Calculated properties

C₂N₄SrZn (space group P2₁/m, monoclinic), neutral Vac_Zn, supercell size: 32 atoms, reference: pure elements / DFT-LDA (remark: doubtful: it includes the strain energy of another functional's geometry) / formation energy: 4.90 eV
Sc2TeS (space group R3m), neutral S-on-Te antisite, 28-atom cell, from the pure elements / r2SCAN meta-GGA / formation energy: -0.96 eV
BiP₂Sc₃ (space group P6₃/mmc, hexagonal), neutral Sc_Bi, supercell size: 36 atoms, reference: pure elements / HSE06 hybrid DFT (remark: doubtful: it includes the strain energy of another functional's geometry) / formation energy: 2.71 eV
Rh₃W₂Zn (space group P4/mmm, tetragonal), neutral Zn_Rh (next to 4 Rh, 4 W and 4 Zn), supercell size: 24 atoms, reference: pure elements / DFT (PBEsol) / formation energy: 0.79 eV